Simulation summary

PBE+D3(BJ) run on AsIn, slab cut parallel to the (110) plane, about 9 Å thick, with P for the outermost As finished: conduction band minimum below the vacuum level = 4.16 eV
DFT (PBEsol) run on (110)-oriented zircon-type HfO4Si surface, 4.7 Å film finished: conduction band minimum below the vacuum level = 4.02 eV
DFT (PBE) run on (11-20)-oriented rhombohedral CdMg4Se5 surface (space group #160), 8.5 Å film finished: conduction band minimum below the vacuum level = 3.79 eV
DFT (PBE) run on (11-20)-oriented wurtzite InSb surface, 4.7 Å film finished: conduction band minimum below the vacuum level = 3.61 eV; vs lab value: InSb (cubic, F-43m): electron affinity 4.59 eV
RPBE run on YSc2N3 (space group I4/mmm), (110) surface, 6.9 Å film finished: conduction band minimum below the vacuum level = 2.56 eV
DFT (PBEsol) run on SiSn (space group Imm2), (100) surface, 8.4 Å film, hydrogen-capped finished: conduction band minimum below the vacuum level = 3.50 eV
hybrid DFT (HSE06) run on C, substitutional Li in a sheet, 3.12% Li (remark: doubtful) finished: conduction band minimum below the vacuum level = 2.95 eV
DFT (PBE) run on (110)-oriented zinc-blende CSi surface, 14.0 Å film, hydrogen-capped finished: conduction band minimum below the vacuum level = 3.38 eV